DFT results

According to r2SCAN, LiCuO (space group I4/mmm) has a calculated E_P at the smallest direct gap of 1.52 eV.
At the a learned potential, harmonic, on a structure that the potential relaxed and DFT didn't level, monoclinic molybdic oxide (space group P21/m) shows a wavenumber of the lowest-lying q = 0 optical phonon computed with an ML potential (negative for an unstable mode) of 31 cm^-1, a ML-potential frequency of the top Gamma-point phonon excluding the LO shift of 1039 cm^-1, a lowest vibrational wavenumber among modes that double the unit cell (machine-learned force field, negative when imaginary) of 20 cm^-1, a most negative phonon frequency (MLIP, 0 if no imaginary modes) of 0 cm^-1, a MLIP maximum phonon frequency of 1040 cm^-1 and a MLIP-predicted mean phonon wavenumber of 410 cm^-1. In the lab, MoO3 (Pnma) shows a highest zone-centre phonon of 996 cm⁻¹ (298 K, b_u Mo-O stretch, infrared).
At the r2SCAN level, orthorhombic TiNb2ON4 (space group Cmcm) shows a ΔE_f of -1.55 eV per atom.
At the phonons at Γ and the response to a field (r2SCAN) level, orthorhombic beryllia (space group Pbam) (temperature: 300, bands: hse06, carriers: holes, doping: 19) shows a static dielectric constant used in AMSET of 6.9 and an effective polar phonon energy of 136 meV.
At the r2SCAN level, tetragonal TaW3N (space group P4/nmm) shows a net spin moment of 0.00 μ_B/atom.
According to r2SCAN, delafossite CuRhO2 (space group R-3m) (temperature: 300) has a phonon thermal conductivity κ_ph in the direction where it is highest, from the Boltzmann equation with r2SCAN at 300 K of 80.75 W/mK, a r2SCAN BTE phonon thermal conductivity κ_ph in the direction of poorest heat conduction at 300 K of 79.96 W/mK, a highest-to-lowest directional ratio of lattice thermal conductivity κ_l at 300 K obtained by solving the BTE with r2SCAN force constants of 1.01, an isotopically pure average lattice thermal conductivity at 300 K (r2SCAN, BTE) of 83.16 W/mK, a mean relative spectral width of the phonon modes at 300 K from Boltzmann transport theory at the r²SCAN level of 0.5 % and an off-diagonal share of the lattice thermal conductivity at 300 K from r2SCAN Boltzmann transport of 0.0 %.
At the HSE06 level, tetragonal LiTaN2 (space group I41/amd) shows a calculated E_g^dir of 1.09 eV.
At the r2SCAN+rVV10 level, BPH4 (space group Amm2) shows a ΔE_f of -0.17 eV per atom.